DFT results

A neutral Ta vacancy (site 1 of 2) in TaWC (P-3m1) (48-atom cell) was studied in HSE12s, where its density of states within about 0.4 eV of the Fermi level equals 0.334 states/eV per atom.

Within LDA, the point defect Cd$_\text{Zn}$ in FeZn$_{2}$Al$_{6}$ (P31m) (site fraction 1/12) is found to have a density of states within about 0.4 eV of the Fermi level of 0.428 states/eV per atom.

Within PBEsol, Hf2Zr3CrN6 (P-3m1) is found to have a density of states within about 0.4 eV of the Fermi level of 0.292 states/eV per atom, a spin polarisation near the Fermi level of -16.23 % and a largest spin moment on one atom of 1.752 μB.

Within GAM, the point defect Sb$_\text{W}$ (site 2 of 2) in W$_{2}$V$_{2}$S$_{5}$Se$_{3}$ (P3m1) (site fraction 1/6) is found to have a density of states within about 0.4 eV of the Fermi level of 0.302 states/eV per atom, a spin polarisation near the Fermi level of 8.73 %, a net spin moment of the cell of 6.071 μB and a largest spin moment on one atom of 1.321 μB.

Within rev-vdW-DF2, HfTiGaC (P$\bar{3}$m1) is found to have a density of states within about 0.4 eV of the Fermi level of 0.369 states/eV per atom.

Y$_{2}$Sc$_{2}$Sb$_{3}$Te (Cmmm) was studied in HSE06, where its density of states within about 0.4 eV of the Fermi level equals 0.265 states/eV per atom.

Within HSE12s, the point defect Ag$_\text{Ir}$ (site 2 of 3) in Ir$_{5}$Rh$_{4}$Co (P4/mmm) (dopant: Ag, 20%) (remark: doubtful: the cell isn't fully relaxed) is found to have a density of states within about 0.4 eV of the Fermi level of 0.647 states/eV per atom, a spin polarisation near the Fermi level of -2.86 %, a net spin moment of the cell of 1.654 μB and a largest spin moment on one atom of 2.588 μB.

YCu$_{6}$O$_{8}$Cl (Fm$\bar{3}$m) was studied in r2SCAN, where its density of states within about 0.4 eV of the Fermi level equals 0.455 states/eV per atom.

Within PBEsol, the point defect Zr$_\text{i}^{0}$ in ZrVSe$_{4}$ (P2$_{1}$) (24-atom simulation cell) is found to have a density of states within about 0.4 eV of the Fermi level of 0.450 states/eV per atom, a spin polarisation near the Fermi level of 38.43 %, a net spin moment of the cell of 5.786 μB and a largest spin moment on one atom of 1.662 μB.

Sn$_{2}$Si$_{9}$C (P3m1) was studied in r2SCAN, where its density of states within about 0.4 eV of the Fermi level equals 0.152 states/eV per atom.

A neutral Al vacancy in CoCu6Al (P4/mmm) (32-atom cell) was studied in r2SCAN, where its density of states within about 0.4 eV of the Fermi level equals 0.343 states/eV per atom, its net spin moment of the cell equals 0.000 μB and its largest spin moment on one atom equals 1.894 μB.

Sr$_{2}$Pt$_{2}$Sn (P$\bar{1}$) was studied in r2SCAN, where its density of states within about 0.4 eV of the Fermi level equals 0.460 states/eV per atom.

The point defect V$_\text{Pt}^{0}$ in RhPt (I4$_{1}$/amd) (32-atom simulation cell) was studied in PBEsol, where its density of states within about 0.4 eV of the Fermi level equals 1.545 states/eV per atom.

HfZr$_{5}$GaSb$_{2}$ (Amm2) was studied in HSE12, where its density of states within about 0.4 eV of the Fermi level equals 0.276 states/eV per atom.

Within r2SCAN+SOC, the point defect Ta$_\text{Sc}$ in rock-salt ScS (site fraction 1/16) is found to have a density of states within about 0.4 eV of the Fermi level of 0.556 states/eV per atom.

Mg$_{2}$Rh$_{5}$B$_{4}$ (Fmmm) was studied in AM05, where its density of states within about 0.4 eV of the Fermi level equals 0.314 states/eV per atom.

SrPtAl$_{3}$ (Fmm2) was studied in r2SCAN+SOC, where its density of states within about 0.4 eV of the Fermi level equals 0.434 states/eV per atom.

Ti$_{2}$PBi (P6$_{3}$/mmc) was studied in PBEsol, where its density of states within about 0.4 eV of the Fermi level equals 0.547 states/eV per atom.

The point defect V$_\text{Rh}^{0}$ in Hf$_{4}$RhAu (P4/mmm) (24-atom simulation cell) was studied in mBEEF, where its density of states within about 0.4 eV of the Fermi level equals 0.596 states/eV per atom.

Within HSEsol, the point defect Bi$_\text{Ge}$ in TiMoSiGe (Pmm2) (site fraction 1/8) is found to have a density of states within about 0.4 eV of the Fermi level of 0.428 states/eV per atom.

Within WC, a neutral Mg-on-Zn antisite in Mg2CoZn3 (R-3m) (24-atom cell) is found to have a density of states within about 0.4 eV of the Fermi level of 0.467 states/eV per atom.

S substituting for Cl in Rb2TcCl6 (Fm-3m) (1 in 24) was studied in PBEsol, where its density of states within about 0.4 eV of the Fermi level equals 0.752 states/eV per atom.

Within HSE06, a neutral Nb-on-Te antisite (next to 3 Cu and 1 Nb) in Cu6NbWTe8 (P-4m2) (32-atom cell) is found to have a density of states within about 0.4 eV of the Fermi level of 0.371 states/eV per atom.

Within HSEsol, the point defect V$_\text{Ta}^{0}$ (site 1 of 2) in CrTiTaC$_{3}$ (Cm) (24-atom simulation cell) is found to have a density of states within about 0.4 eV of the Fermi level of 0.233 states/eV per atom, a spin polarisation near the Fermi level of -14.38 %, a net spin moment of the cell of 0.134 μB and a largest spin moment on one atom of 1.755 μB.

Within v2-sregTM, Hf$_{4}$ZnAlN$_{2}$ (P$\bar{6}$m2) is found to have a density of states within about 0.4 eV of the Fermi level of 0.316 states/eV per atom.

Within r2SCAN+rVV10, a neutral Al-on-Ni antisite (site 2 of 4) in Ni7Al3 (C2/m) (30-atom cell) is found to have a density of states within about 0.4 eV of the Fermi level of 0.618 states/eV per atom.

Within MS-B86bl, the point defect H$_\text{i}^{0}$ in ordered Sr$_{0.25}$Ca$_{0.75}$Au (P4/mmm) (32-atom simulation cell) is found to have a density of states within about 0.4 eV of the Fermi level of 0.561 states/eV per atom.

Within r2SCAN+SOC, the point defect V$_\text{Al}^{0}$ (next to 6 Al and 6 Nb) in Nb$_{2}$MoAlC$_{2}$ (P3m1) (48-atom simulation cell) is found to have a density of states within about 0.4 eV of the Fermi level of 0.426 states/eV per atom.

The point defect Mg$_\text{Cu}$ in CaCu$_{2}$O$_{3}$ (Pmmn) (site fraction 1/16) was studied in WC, where its density of states within about 0.4 eV of the Fermi level equals 0.295 states/eV per atom.

The point defect Si$_\text{Ga}$ (next to 4 Cu, 9 Ga and 1 Sc) in ScCu$_{5}$Ga$_{7}$ (Cm) (site fraction 1/14) was studied in SG4, where its density of states within about 0.4 eV of the Fermi level equals 0.267 states/eV per atom.

Within HSE06, Mn$_{2}$Pd$_{3}$Ag$_{5}$Au (Cm) is found to have a density of states within about 0.4 eV of the Fermi level of 0.272 states/eV per atom, a spin polarisation near the Fermi level of -14.01 % and a largest spin moment on one atom of 4.536 μB.

Bi substituting for Mo in A15 Mo3Al (Pm-3n) (16.7% Bi) was studied in rVV10, where its density of states within about 0.4 eV of the Fermi level equals 0.824 states/eV per atom.